Calculated properties

a regular Si-O bond near the interface of HfO2/SiO2 on Si0.75Ge0.25(001) strained to Si, 0.5 Å into the amorphous SiO2 from interface 1, the upper (001) face of Si0.75Ge0.25 against SiO2, total charge 0, reaction: Si-O + HCl → Si-Cl + H-O; r²SCAN+rVV10 (remark: one path at one site in one model; not checked against measurements); energy of the initial state relative to the neutral site alone and HCl in the gas 0.25 eV; energy of the transition state relative to the neutral site alone and HCl in the gas 0.96 eV; energy of the final state relative to the neutral site alone and HCl in the gas 0.30 eV
ordinary near-interface As–As bond in Al2O3/In0.5Ga0.5As(001) (As-terminated substrate), 1.2 Å into the In0.5Ga0.5As from interface 1, the upper As-terminated (001) face of In0.5Ga0.5As against Al2O3, total charge 0, reaction: among the atoms of As-As + HCl, a step that breaks As-As and As-H and forms As-As and As-H; RPBE (remark: one path at one site in one model; not checked against measurements); energy of the initial state relative to the neutral site alone and HCl in the gas 0.11 eV; energy of the final state relative to the neutral site alone and HCl in the gas -0.62 eV